Computed values

monoclinic potassium protactinium tin sulfide (K2PaSnS4) in P2/m; r2SCAN+rVV10; closest Pa–S contact distance 2.71 angstrom; closest Sn–S contact distance 2.90 angstrom; closest K–S contact distance 3.13 angstrom
Ba3O2Cl in C2/m; r2SCAN+rVV10; closest Ba–O contact distance 2.45 angstrom; closest Ba–Cl contact distance 3.21 angstrom
triclinic TaSe4Cl6 in P-1; r2SCAN+rVV10; closest Ta–Cl contact distance 2.33 angstrom; shortest Se–Se bond length 2.34 angstrom
orthorhombic calcium yttrium boride (CaYB) in Cmcm; DFT-r2SCAN; shortest B–B bond length 1.76 angstrom; closest Y–B contact distance 2.62 angstrom; shortest Ca–Ca bond length 3.29 angstrom
orthorhombic LuNpON in Pmma; DFT-r2SCAN; closest Lu–O contact distance 2.17 angstrom; closest Lu–N contact distance 2.22 angstrom; closest Np–N contact distance 2.36 angstrom
rhombohedral scandium niobium chloride (ScNb6Cl18) in R-3; r2SCAN+rVV10; closest Nb–Cl contact distance 2.43 angstrom; closest Sc–Cl contact distance 2.50 angstrom
triclinic rubidium cobalt chloride (Rb6Co3Cl14) in P1; r2SCAN+U+rVV10; closest Co–Cl contact distance 2.17 angstrom; closest Rb–Cl contact distance 3.14 angstrom
monoclinic KPbFeOF6 in P21/m; r2SCAN+U; shortest O–O bond length 1.21 angstrom; closest Fe–F contact distance 1.88 angstrom; closest Pb–F contact distance 2.42 angstrom; closest K–F contact distance 2.77 angstrom